Simulation summary

compound	symmetry	system	theory	result	experimental value
fcc iron	Fm-3m	-1.5% [110] uniaxial strain	MS2	density of states within about 0.2 eV of the Fermi level 0.870 states/eV per atom; mean Fermi velocity 4.473 10⁵ m/s; spin polarisation near the Fermi level -32.26 %; largest spin moment on one atom 2.558 μB; energy relative to the unstrained cell -48.26 meV/atom; uniaxial stress, positive in tension 15.35 GPa	unstrained Fe (γ, Fm-3m): ordered moment = 0.7 μB (for Fe, neutron diffraction)
NpGa2	Fd-3m	-	DFT (LDA)	formation energy 0.02 eV per atom	-
Rh2CoAs	I4/mmm	constrained to the Rh2CoSb lattice	WC	net magnetic moment 0.57 μB per atom	-
yttrium oxybromide (YOBr)	P4/nmm	constrained to the SbOBr lattice	r2SCAN+rVV10	mean electron effective mass 0.64 electron masses	-